Relaxed structures from a DFT study of Al substituting for Si at the coincidence interface of Si-terminated CoSi2(111) with Ru(0001)

They can include metastable forms and reference structures, such as a clean host or a free molecule. Learned potentials proposed many of the starting structures, and made any amorphous part.

A slab (AlCo35Ru52Si69), relaxed in r2SCAN with the first 34 atoms held:
157
Lattice="9.3964 3.255 0 -7.5171 6.51 0 0 0 34.78" pbc="T T F"
Ru 3.912 2.855 12.574
Ru 2.38 4.944 12.574
Ru 4.955 5.226 12.574
Ru -1.651 2.217 12.725
Ru 1.214 2.445 12.683
Ru 6.659 3.095 12.683
Ru -4.788 6.826 12.725
Ru 0.772 7.237 12.725
Ru 3.374 7.486 12.683
Ru -3.25 4.467 12.837
Ru -0.377 4.727 12.837
Ru -2.039 7.086 12.837
Ru 9.387 3.257 13.3
Si -0.111 2.362 14.631
Si -5.432 5.419 14.631
Si -1.889 5.427 14.641
Si -0.124 8.499 14.631
Si 3.792 1.951 14.658
Si 1.656 5.5 14.658
Si 5.798 5.575 14.658
Co 3.749 4.342 14.96
Co 1.771 1.116 15.12
Co 7.531 4.242 15.12
Co 1.944 7.668 15.12
Co -3.706 4.341 15.526
Co -0.04 4.396 15.526
Co -1.921 7.544 15.526
Si 1.897 3.27 16.08
Si 5.603 3.274 16.08
Si 9.387 3.257 16.092
Si 3.747 6.482 16.08
Si -1.857 3.215 16.226
Si -3.821 6.505 16.226
Si 0.011 6.56 16.226
Al 3.893 2.73 4.706
Ru 1.292 0.901 6.498
Ru -3.051 2.937 6.518
Ru -0.292 3.164 6.52
Ru 2.346 3.474 6.473
Ru 5.288 3.743 6.472
Ru 7.943 3.938 6.501
Ru -4.627 5.187 6.519
Ru -1.887 5.439 6.523
Ru 0.833 5.661 6.517
Ru 3.592 5.94 6.498
Ru -3.45 7.561 6.492
Ru -0.714 7.929 6.511
Ru 2.007 8.185 6.496
Ru -1.595 2.26 8.54
Ru 1.121 2.47 8.524
Ru 3.91 2.74 8.486
Ru 6.679 2.99 8.522
Ru 9.387 3.252 8.524
Ru 2.281 5.018 8.523
Ru 5.048 5.294 8.521
Ru -4.793 6.754 8.546
Ru 0.713 7.275 8.533
Ru 3.448 7.549 8.512
Ru -3.181 4.537 8.565
Ru -0.47 4.747 8.565
Ru -1.996 6.998 8.571
Ru 2.438 3.393 10.534
Ru 5.221 3.673 10.534
Ru 3.585 5.963 10.549
Ru -3.04 2.963 10.635
Ru 0.82 5.667 10.636
Ru -3.451 7.668 10.625
Ru 1.264 0.893 10.668
Ru -0.298 3.169 10.682
Ru 7.978 3.916 10.661
Ru -4.643 5.176 10.681
Ru -1.891 5.427 10.725
Ru -0.728 7.941 10.685
Ru 2.001 8.221 10.667
Si 3.748 4.343 17.515
Si 1.849 1.099 17.562
Si 7.507 4.318 17.561
Si 1.891 7.609 17.561
Si -3.767 4.339 17.753
Si -0.008 4.346 17.753
Si -1.892 7.598 17.754
Co 1.915 3.244 18.368
Co 5.615 3.304 18.37
Co 9.386 3.256 18.355
Co 3.715 6.478 18.37
Co -1.888 3.208 18.472
Co -3.811 6.535 18.473
Co 0.032 6.537 18.473
Si 0.026 2.157 19.177
Si 3.765 2.196 19.222
Si -5.678 5.402 19.178
Si -1.89 5.426 19.205
Si 1.881 5.398 19.222
Si 5.598 5.429 19.223
Si -0.017 8.719 19.177
Si 1.881 3.252 20.703
Si 5.626 3.268 20.705
Si 9.388 3.256 20.682
Si 3.74 6.503 20.704
Si -1.904 3.245 20.757
Si -3.771 6.531 20.757
Si 0.009 6.504 20.757
Co -0.002 2.163 21.469
Co 3.756 2.201 21.528
Co -5.658 5.421 21.471
Co -1.889 5.426 21.486
Co 1.891 5.404 21.528
Co 5.599 5.418 21.529
Co -0.008 8.691 21.47
Si 1.871 1.083 22.232
Si -3.776 4.344 22.233
Si -0.01 4.331 22.232
Si 7.508 4.342 22.233
Si -1.883 7.6 22.233
Si 1.868 7.593 22.233
Si 3.749 4.34 22.371
Si -0.002 2.174 23.777
Si 3.742 2.185 23.818
Si -5.647 5.417 23.779
Si -1.889 5.426 23.779
Si 1.886 5.424 23.818
Si 5.621 5.411 23.819
Si -0.016 8.684 23.778
Co 1.864 1.075 24.538
Co -3.762 4.335 24.528
Co -0.008 4.346 24.528
Co 7.52 4.338 24.538
Co -1.895 7.592 24.529
Co 1.864 7.604 24.538
Co 3.75 4.34 24.727
Si 1.85 3.236 25.297
Si 5.654 3.244 25.299
Si -1.875 3.256 25.308
Si 9.388 3.252 25.316
Si -3.771 6.495 25.309
Si -0.019 6.518 25.31
Si 3.745 6.535 25.295
Si 1.879 1.085 26.837
Si -3.759 4.272 26.824
Si 7.504 4.346 26.837
Si 0.042 4.378 26.823
Si -1.95 7.617 26.825
Si 1.866 7.584 26.837
Co 2.044 3.355 27.535
Co 5.455 3.352 27.537
Co 3.749 6.302 27.532
Co -1.792 3.266 27.593
Co 9.388 3.252 27.6
Co -3.807 6.416 27.595
Co -0.069 6.585 27.595
Si 3.741 2.037 28.224
Si 0.138 2.244 28.196
Si -5.654 5.254 28.195
Si -1.89 5.423 28.218
Si 1.76 5.495 28.224
Si 5.746 5.481 28.223
Si -0.148 8.766 28.196
